Crystal & Symmetry & Case & Functional & Remark & Result & experiment \\
\hline
rhombohedral SnZnAs2 & No. 160 & - & DFT-LDA & - & DOS within ~0.2 eV of EF 0.061 states/eV per atom; G_VRH 27.88 GPa; E_VRH 72.47 GPa; energy relative to the I-42d phase 36.35 meV atom⁻¹; νH 0.300; longitudinal acoustic velocity (polycrystalline average) 4.178 km/s & SnZnAs2 (I-42d): Young's modulus = 97.7 GPa \\
NaAgS & I4/mmm & - & LAK & - & reciprocal of the direction-averaged inverse hole effective mass 1.195 m₀ & - \\
monoclinic SnSiO4 & No. 14 & - & GGA-PBEsol & - & volumetric mass density 5.923 g/cc; mean nearest-neighbour distance 1.822 Å; a 5.278 Å; length of lattice vector b 4.551 Å; unit-cell edge length c 5.288 Å; angle β between the conventional lattice vectors a and c 111.5 ° & - \\
trigonal In2Zr4BO & No. 164 & - & PET-OMAD-S (machine-learned potential) & - & mean atomic volume 18.0 Å³ per atom & - \\
MoFe2B4 & Immm & -0.75% uniaxial strain along [001] & LAK & doubtful: the cells may be in different spin or electronic states, so their differences needn't come from the stated change & magnetic moment per atom 0.40 μB/atom & - \\
monoclinic MnPS3 & No. 12 & - & rev-vdW-DF2 & - & shortest S nearest-neighbour distance 2.044 Å; longest S–neighbour distance in the first coordination sphere 2.045 Å & - \\
monoclinic Mo3WSe3S3Te2 & No. 6 & biaxial ε∥ = +4.5%, (001) plane & MACE-MPA-0+D3(BJ) (machine-learned potential) & - & E_strain 47.16 meV atom⁻¹; direction-averaged in-plane stress σip (positive for tension) 7.662 GPa & - \\
tetragonal AgNaCl2 & No. 123 & - & GW (G0W0 from PBE) & - & computed direct gap Eg,dir 5.297 eV & - \\
Ga3Al2InSb6 & Cm & - & PBEsol+D3 & - & DOS within ~0.4 eV of EF 0.396 states/eV per atom & - \\
orthorhombic CuLuSrS3 & No. 63 & - & GGA-PBE & - & me* 0.61 m₀ & - \\
hexagonal HfSiC2 & No. 186 & - & PET-MAD-S 1.6 (machine-learned potential) & - & formation enthalpy -0.14 eV atom⁻¹ & - \\
PbMg2I6 & R3m & - & PBE+D3(BJ) & - & mean atomic volume 36.0 Å³ per atom & - \\